Simulation summary

solid Cu(tmeda)(C6F12O3) (C6F12O3 has SMILES [O-]C(OC([O-])(C(F)(F)F)C(F)(F)F)(C(F)(F)F)C(F)(F)F) (molecular crystal structure, sp. gr. P1, primitive cell containing 2 f.u.) was studied in rev-vdW-DF2, where its mean Cu-O bond length equals 1.931 Å, its mean Cu-N bond length equals 2.040 Å, its shortest intermolecular F-H contact equals 2.37 Å, its shortest intermolecular F-C contact equals 3.09 Å, its shortest intermolecular F-F contact equals 2.79 Å and its shortest intermolecular Cu-F contact equals 3.99 Å.